Crystal & Symmetry & Functional & Result \\
\hline
monoclinic TiCu$_{2}$Al$_{3}$ & Pm & optPBE-vdW & formation enthalpy -0.23 eV atom⁻¹ \\
cubic HfIr$_{7}$ & Fm$\bar{3}$m & OFR2 & atomic volume 14.6 Å3/atom \\